amorphous phase of In-Ga-Zn-O with 2:1:2 cation stoichiometry, Ga atom (bonded to 4 O; 3.14 Å from the defect) at an O vacancy (charge +2; the missing O was bonded to 2 In and 1 Zn; nearest metals In at 2.3 Å, In at 2.4 Å, Zn at 2.8 Å, In at 2.8 Å and In at 3.1 Å) by DFT (r2SCAN) (remark: not checked against measurements; a learned potential made the glass; without the cell's charged background, about 0.2 eV higher per unit of positive charge; with the core hole its sign may differ) -> initial-state Ga 1s binding-energy shift (relative to its element's mean in the defect-free film) -0.07 eV, initial-state Ga 1s binding-energy shift (relative to the same atom without the defect) 0.00 eV
oxygen interstitial defect in amorphous In-Ga-Zn oxide of metal composition In:Ga:Zn = 1:3:2 by DFT (r2SCAN) (remark: a learned potential made the glass; not checked against measurements, and a related check on crystals missed) -> standard deviation over sites of the transition level (0/-2) 0.21 eV, standard deviation over sites of the transition level above valence band (0/-2) 0.21 eV